DFT results

Q: What does r²SCAN+DMFT at 600 K with a fixed double counting, paramagnetic give for Al8CuPdFe6 in P4/mmm?
A: The charge gap of the paramagnetic DMFT solution is 0.0 eV, the max. local √⟨m_z²⟩ (DMFT) is 1.67 Bohr magnetons and the max. long-lived local moment mz (DMFT, PM phase) is 0.55 Bohr magnetons.

Task: estimate the PBEsol+DMFT at 600 K with a fixed double counting, paramagnetic result for NiCo3Fe4 in Im-3m (double counting: fixed, bands: pbesol, kelvin: 600).
Answer: charge gap of the paramagnetic DMFT solution 0.0 eV, max. long-lived local moment mz (DMFT, PM phase) 2.31 Bohr magnetons and max. local √⟨m_z²⟩ (DMFT) 2.62 Bohr magnetons

Task: estimate the PBEsol+DMFT at 600 K with U = 4.2 eV and a fixed double counting, paramagnetic result for Pd2V in Cmcm (u: 4.2, double counting: fixed, bands: pbesol, kelvin: 600).
Answer: charge gap of the paramagnetic DMFT solution 0.0 eV, ratio of the DMFT effective mass to the band mass 1.50, electronic specific heat coefficient γ per formula unit from dynamical mean-field theory 8.4 mJ/(mol K²), max. long-lived local moment mz (DMFT, PM phase) 0.70 Bohr magnetons and max. local √⟨m_z²⟩ (DMFT) 2.12 Bohr magnetons

Task: estimate the PBEsol+DMFT at 600 K with a fixed double counting, paramagnetic result for CrTiGe in P-62m (double counting: fixed, bands: pbesol, kelvin: 600).
Answer: charge gap of the paramagnetic DMFT solution 0.0 eV, ratio of the DMFT effective mass to the band mass 1.95, electronic specific heat coefficient γ per formula unit from dynamical mean-field theory 26.2 mJ/(mol K²), max. long-lived local moment mz (DMFT, PM phase) 1.12 Bohr magnetons and max. local √⟨m_z²⟩ (DMFT) 2.27 Bohr magnetons

Q: What does PBEsol+DMFT at 600 K with a fixed double counting, paramagnetic give for AuNiS2 in R-3m (double counting: fixed, bands: pbesol, kelvin: 600)?
A: The charge gap of the paramagnetic DMFT solution is 0.0 eV, the ratio of the DMFT effective mass to the band mass is 1.46, the electronic specific heat coefficient γ per formula unit from dynamical mean-field theory is 10.0 mJ/(mol K²), the max. long-lived local moment mz (DMFT, PM phase) is 0.35 Bohr magnetons and the max. local √⟨m_z²⟩ (DMFT) is 1.16 Bohr magnetons.

Q: What does PBEsol+DMFT at 600 K, paramagnetic give for MoNbBaKO6 in Fddd (double counting: following, bands: pbesol, kelvin: 600)?
A: The charge gap of the paramagnetic DMFT solution is 0.0 eV, the ratio of the DMFT effective mass to the band mass is 2.03, the electronic specific heat coefficient γ per formula unit from dynamical mean-field theory is 29.8 mJ/(mol K²), the max. long-lived local moment mz (DMFT, PM phase) is 0.87 Bohr magnetons and the max. local √⟨m_z²⟩ (DMFT) is 1.85 Bohr magnetons.

Q: What does PBEsol+DMFT at 600 K with a fixed double counting, paramagnetic give for InMn6Mo3Ti2 in Immm (double counting: fixed, bands: pbesol, kelvin: 600)?
A: The charge gap of the paramagnetic DMFT solution is 0.0 eV, the ratio of the DMFT effective mass to the band mass is 2.00, the electronic specific heat coefficient γ per formula unit from dynamical mean-field theory is 57.7 mJ/(mol K²), the max. long-lived local moment mz (DMFT, PM phase) is 1.04 Bohr magnetons and the max. local √⟨m_z²⟩ (DMFT) is 2.30 Bohr magnetons.

Q: What does r²SCAN+DMFT at 600 K, paramagnetic give for ZnCr4N5 in I4/m (double counting: following, bands: r2scan, kelvin: 600)?
A: The charge gap of the paramagnetic DMFT solution is 0.0 eV, the long-time local moment from DMFT is 2.48 Bohr magnetons and the DMFT instantaneous local magnetic moment is 2.8 Bohr magnetons.

Task: estimate the r²SCAN+DMFT at 600 K with a fixed double counting, paramagnetic result for RhFe3Y2Ge4 in P-4m2 (double counting: fixed, bands: r2scan, kelvin: 600).
Answer: charge gap of the paramagnetic DMFT solution 0.0 eV, ratio of the DMFT effective mass to the band mass 1.37, electronic specific heat coefficient γ per formula unit from dynamical mean-field theory 18.9 mJ/(mol K²), max. long-lived local moment mz (DMFT, PM phase) 0.37 Bohr magnetons and max. local √⟨m_z²⟩ (DMFT) 1.76 Bohr magnetons

Task: estimate the r²SCAN+DMFT at 600 K with a fixed double counting, paramagnetic result for Fe7Nb2Ta3 in P-3m1 (double counting: fixed, bands: r2scan, kelvin: 600).
Answer: charge gap of the paramagnetic DMFT solution 0.0 eV and max. long-lived local moment mz (DMFT, PM phase) 0.65 Bohr magnetons

Task: estimate the r²SCAN+DMFT at 600 K with a fixed double counting, paramagnetic result for LiTiFeGa in F-43m (double counting: fixed, bands: r2scan, kelvin: 600).
Answer: charge gap of the paramagnetic DMFT solution 0.0 eV, max. long-lived local moment mz (DMFT, PM phase) 1.12 Bohr magnetons and max. local √⟨m_z²⟩ (DMFT) 1.95 Bohr magnetons

Q: What does r²SCAN+DMFT at 600 K with a fixed double counting, paramagnetic give for TiW6Fe in R-3m (double counting: fixed, bands: r2scan, kelvin: 600)?
A: The charge gap of the paramagnetic DMFT solution is 0.0 eV, the ratio of the DMFT effective mass to the band mass is 1.42 and the max. long-lived local moment mz (DMFT, PM phase) is 0.77 Bohr magnetons.

Q: What does r²SCAN+DMFT at 600 K with a fixed double counting, paramagnetic give for Mn3V2Ge in P63/mmc?
A: The charge gap of the paramagnetic DMFT solution is 0.0 eV, the max. local √⟨m_z²⟩ (DMFT) is 2.30 Bohr magnetons and the max. long-lived local moment mz (DMFT, PM phase) is 1.20 Bohr magnetons.

Task: estimate the PBEsol+DMFT at 600 K with a fixed double counting, paramagnetic result for Ga8CrTi7 in I4/mmm (double counting: fixed, bands: pbesol, kelvin: 600).
Answer: charge gap of the paramagnetic DMFT solution 0.0 eV, long-time local moment from DMFT 2.30 Bohr magnetons and DMFT instantaneous local magnetic moment 2.97 Bohr magnetons

Q: What does r²SCAN+DMFT at 600 K with a fixed double counting, paramagnetic give for Pd8CoZrSc2 in P4/mmm (double counting: fixed, bands: r2scan, kelvin: 600)?
A: The charge gap of the paramagnetic DMFT solution is 0.0 eV and the max. long-lived local moment mz (DMFT, PM phase) is 0.80 Bohr magnetons.

Q: What does PBEsol+DMFT at 600 K with a fixed double counting, paramagnetic give for β-Nb2N?
A: The charge gap of the paramagnetic DMFT solution is 0.0 eV, the ratio of the DMFT effective mass to the band mass is 1.10, the electronic specific heat coefficient γ per formula unit from dynamical mean-field theory is 3.1 mJ/(mol K²), the max. local √⟨m_z²⟩ (DMFT) is 1.68 Bohr magnetons and the max. long-lived local moment mz (DMFT, PM phase) is 0.07 Bohr magnetons.
In experiments on Nb2N (phase not stated), the band gap is 0 eV (a metal, no gap).